Task: estimate the PBEsol+U result for alpha-Cr2O3 ((0001) in-plane biaxial strain of -3%).
Answer: largest spin moment on one atom 2.604 μB
Experimentally, unstrained Cr2O3 (corundum, R-3c) has an ordered moment of 2.76 μB (for Cr).

Q: What does PW91 give for B1 HfC ((001) in-plane biaxial strain of -0.5%)?
A: The density of states within about 0.2 eV of the Fermi level is 0.141 states/eV per atom, the energy relative to the unstrained cell is 1.151 meV/atom and the mean in-plane stress, positive in tension is -2.917 GPa.